Calculations on a SnSSe (S-Sn-Se from the bottom) on HfSe2 bilayer with the HfSe2 layer on AbC and the SnSSe layer on CbA sites (site letters run upward, cations lowercase and anions uppercase, layers constrained to equal in-plane lattice constants) with r2SCAN+rVV10 (remark: not checked against measurements) yield a stacking energy with respect to AbC AcB of 77.60 meV per unit cell, a van der Waals gap (distance between facing atomic planes) of 3.741 Å and a dipole potential step (upper vacuum relative to lower vacuum) of 357.1 mV.
With r2SCAN+rVV10, we obtain for an antiparallel bilayer of CdI2-type ZnCl2 with its upper layer shifted 1/6 of the cell's long diagonal from AbC CbA stacking (sites lettered from the bottom, anions in capitals, AbC AcB is at 1/3) (remark: not checked against measurements) a stacking energy with respect to AbC AcB of 29.91 meV per unit cell, a van der Waals gap (distance between facing atomic planes) of 3.426 Å and a dipole potential step (upper vacuum relative to lower vacuum) of -0.7 mV.
With r2SCAN+rVV10, we obtain for a bilayer of BiTeCl (Cl-Bi-Te from the bottom) on BiTeCl (Te-Bi-Cl from the bottom) in AbC CbA stacking (sites labeled bottom to top, uppercase for anions and lowercase for cations) (remark: not checked against measurements) a stacking energy with respect to AbC AcB of 91.65 meV per unit cell and a van der Waals gap (distance between facing atomic planes) of 3.617 Å.
Calculations on an antiparallel bilayer of CdI2 midway between AbC AcB and AbC BaC stacking (sites lettered from the bottom, anions in capitals) with optB86b-vdW (remark: not checked against measurements; sensitive to the choice of valence shells) yield a stacking energy with respect to AbC AcB of 17.71 meV per unit cell and a van der Waals gap (distance between facing atomic planes) of 3.550 Å.
Calculations on a SnSSe (S-Sn-Se from the bottom) on SnSe2 bilayer with the SnSe2 layer on AbC and the SnSSe layer on CbA sites (site letters run upward, cations lowercase and anions uppercase, layers constrained to equal in-plane lattice constants) with optB86b-vdW (remark: not checked against measurements; sensitive to the choice of valence shells) yield a stacking energy with respect to AbC AcB of 96.61 meV per unit cell and a van der Waals gap (distance between facing atomic planes) of 3.741 Å.
With rev-vdW-DF2, we obtain for a bilayer of ZrSSe (S-Zr-Se from the bottom) midway between AbC AcB and AbC BaC stacking (sites lettered from the bottom, anions in capitals) (remark: not checked against measurements; sensitive to the choice of valence shells) a stacking energy with respect to AbC AcB of 10.45 meV per unit cell and a van der Waals gap (distance between facing atomic planes) of 3.119 Å.
Calculations on a PtSSe (Se-Pt-S from the bottom) on PtS2 bilayer with the PtS2 layer on AbC and the PtSSe layer on CbA sites (site letters run upward, cations lowercase and anions uppercase, layers constrained to equal in-plane lattice constants) with r2SCAN+rVV10 (remark: not checked against measurements) yield a stacking energy with respect to AbC AcB of 99.52 meV per unit cell, a van der Waals gap (distance between facing atomic planes) of 3.806 Å and a dipole potential step (upper vacuum relative to lower vacuum) of -664.7 mV.
Calculations on a bilayer of ZrSSe (S-Zr-Se from the bottom) on PtSe2 with its upper layer shifted 5/12 of the cell's long diagonal from AbC CbA stacking (sites lettered from the bottom, anions in capitals, strained to a common lattice, AbC AcB is at 1/3) with r2SCAN+rVV10 (remark: not checked against measurements) yield a stacking energy with respect to AbC AcB of 5.30 meV per unit cell, a van der Waals gap (distance between facing atomic planes) of 3.171 Å and a dipole potential step (upper vacuum relative to lower vacuum) of 9.6 mV.
With r2SCAN+rVV10, we obtain for an antiparallel bilayer of MgCl2 on SnS2 with its upper layer shifted 5/6 of the cell's long diagonal from AbC CbA stacking (sites lettered from the bottom, anions in capitals, strained to a common lattice, AbC AcB is at 1/3) (remark: not checked against measurements) a stacking energy with respect to AbC AcB of 33.87 meV per unit cell, a van der Waals gap (distance between facing atomic planes) of 3.491 Å and a dipole potential step (upper vacuum relative to lower vacuum) of 53.2 mV.
Calculations on an antiparallel bilayer of CdI2-type ZnBr2 on ZrS2 midway between AbC AcB and AbC BaC stacking (site letters run upward, cations lowercase and anions uppercase, layers constrained to equal in-plane lattice constants) with LDA (remark: not checked against measurements) yield a stacking energy with respect to AbC AcB of 18.42 meV per unit cell, a van der Waals gap (distance between facing atomic planes) of 3.101 Å and a dipole potential step (upper vacuum relative to lower vacuum) of 142.8 mV.
With r2SCAN+rVV10, we obtain for an anti-aligned van der Waals bilayer of CaI2 with an AbC bottom layer and a CbA top layer (sites labeled bottom to top, uppercase for anions and lowercase for cations) (remark: not checked against measurements) a stacking energy with respect to AbC AcB of 68.64 meV per unit cell and a van der Waals gap (distance between facing atomic planes) of 4.246 Å.
With HSE06-D3(BJ) on r2SCAN+rVV10 geometries, we obtain for an antiparallel bilayer of CdI2-type CaCl2 midway between AbC AcB and AbC BaC stacking (sites labeled bottom to top, uppercase for anions and lowercase for cations) (remark: not checked against measurements; sensitive to the layer spacing, which this method didn't relax) a stacking energy with respect to AbC AcB of 22.33 meV per unit cell.
With LDA, we obtain for AbC BaC-stacked PtSSe on SnS2, with PtSSe ordered Se-Pt-S from the bottom (site letters run upward, cations lowercase and anions uppercase, layers constrained to equal in-plane lattice constants) (remark: not checked against measurements) a stacking energy with respect to AbC AcB of 17.80 meV per unit cell, a van der Waals gap (distance between facing atomic planes) of 2.844 Å, a dipole potential step (upper vacuum relative to lower vacuum) of -851.5 mV, a frequency of the shearing vibration between rigid layers of 17.9 1/cm and an interlayer breathing mode frequency in the rigid-layer approximation of 27.7 1/cm.